Computed values

## La4AlSn3 (Pmm2, orthorhombic), Ge(Al), 1 of 4 replaced
r2SCAN results
density of states within about 0.4 eV of the Fermi energy: 0.768 states/eV per atom